DFT results

interstitial O near the interfaces of the HfO2/SiO2/Si(001) structure, 1.4 Å into the amorphous SiO2 from interface 1, the upper (001) face of Si against SiO2, bonded to 2 Si at charge 0; TASK (remark: one site in one model; shallow levels aren't counted; the defect moves or rebonds away from this site); Fermi-level-independent charge state within the band gap of Si: 0.00 e
oxygen vacancy close to the Si(001)–SiO2 interface in structural model 3, 0.3 Å into the Si from interface 1, Si coordination 2; HISS (remark: one site in one model; shallow levels aren't counted); Fermi-level-independent charge state within the band gap of Si: 0.00 e